B1WC gives Mg2Cd5Se2Te5 (#160) a computed smallest direct gap of 1.323 eV.

PBEsol predicts that CdHgMn2S4 (#121) has a net moment of 1.2 μB per atom.

HSE06+D3(BJ) gives AlSe2 (#205) a computed band gap of 0.0 eV.

HSE06+D3 gives C4H4O2 (P21) (at 0.5 GPa) a mean electron mass of 1.69 electron masses.

rMS-RPBEl predicts that Fe5Ga3 (Cmmm) has a density of states within about 0.2 eV of the Fermi level of 0.748 states/eV per atom, a spin polarisation near the Fermi level of -37.90 % and a largest spin moment on one atom of 2.483 μB.

PBEsol predicts that HfZr3O8 (#115) has a lattice constant a of 3.578 Å, a lattice constant c of 10.33 Å, a density of 7.285 g/cm³ and a mean distance to the nearest neighbour of 2.072 Å.

PBEsol+SOC gives Hf2Co3Ni4 (C2/m) (-2.4% biaxial strain in the (010) plane) a computed band gap of 0.0 eV.

vdW-DF-C09 predicts that Nb7Mo (P4/mmm) (+0.75% biaxial strain in the (110) plane) has a computed band gap of 0.0 eV.

r2SCAN+D3(BJ) predicts that C4H10N4O2 (P-1) (at 1 GPa) (remark: doubtful: the cells may differ in a second way, such as a distortion that only some of them made, so their differences needn't come from the stated change) has a hole mass (harmonic mean over directions) of 5.349 m_e.

SOGGA11 gives Pd3InSn2 (#187) a density of states within about 0.2 eV of the Fermi level of 0.480 states/eV per atom, a shear modulus (Hill average) of 35.57 GPa, a Young's modulus (Hill average) of 95.64 GPa, an elastic constant C11 of 151.1 GPa, an elastic constant C12 of 90.92 GPa and an elastic constant C13 of 67.42 GPa.

r2SCAN predicts that Pd6Pt (#12) has a density of states within about 0.2 eV of the Fermi level of 2.000 states/eV per atom.

PET-OMat-S (machine-learned potential) gives Nb4Ru2Mo3 (#164) an elastic constant C44 of 102.2 GPa, a Poisson's ratio (Hill average) of 0.327, a longitudinal speed of sound in a polycrystal of 5.951 km/s, a transverse speed of sound in a polycrystal of 3.017 km/s and an elastic Debye temperature of 396.1 K.

rMS-RPBEl predicts that Sc4SnSe3 (Cmmm) (-2.25% biaxial strain in the (010) plane, other dimensions held) has a density of states within about 0.2 eV of the Fermi level of 0.418 states/eV per atom.

GW (G0W0 from r2SCAN) predicts that Rb3VTe4 (#217) has a computed band gap of 2.3 eV.

vdW-DF2 predicts that vacancy-ordered double perovskite Rb2PtCl6 (Fm-3m) (+1% biaxial strain in the (001) plane) has a computed band gap of 1.4 eV.

rev-vdW-DF2 predicts that MoO3 (#63) (uniaxially strained by +2% along [100]) has an energy relative to the unstrained cell of 6.834 meV/atom and a uniaxial stress, positive in tension of 8.946 GPa.

HSE06 predicts that Nb3WO6 (#146) (remark: doubtful: it includes the strain energy of another functional's geometry) has an energy of formation of -2.0 eV per atom.

MS2 predicts that ZrSeTe (#11) (remark: doubtful: it includes the strain energy of another functional's geometry) has an energy relative to the P1 structure of 0.17 meV/atom.

GW (G0W0 from r2SCAN) gives La2ScInO6 (#14) a computed band gap of 5.5 eV.

PBEsol predicts that Cs3H2F (#63) has a volume of 29 Å³ per atom.

HSE06 predicts that KAlTe2 (#84) ((001)-plane biaxial strain: +1.5%) has a computed band gap of 2.8 eV.

r2SCAN predicts that Ti2IrGa3 (#166) (with the lattice vectors of Hf2IrGa3) has a mean distance to the nearest neighbour of 2.706 Å and a mean distance from the Ti site to its 16 nearest neighbours of 3.072 Å.

vdW-DF-C09 gives LaAuGa2Al4 (#123) a density of states within about 0.2 eV of the Fermi level of 0.253 states/eV per atom.

r2SCAN+rVV10 predicts that Zr2TaS6 (C2/m) has a computed band gap of 0.0 eV.